Calculated properties

r2SCAN with semicore states predicts that an O atom (bonded to 1 In, 1 Ga and 1 Zn at 1.80 to 2.07 Å) in amorphous InGaZnO4 of low density (4.75 g/cm³) (defect-free, quenched sample 3) (remark: such values missed their lab check; a learned potential made the glass) has a ¹⁷O QCC (C_Q) of 5.72 MHz.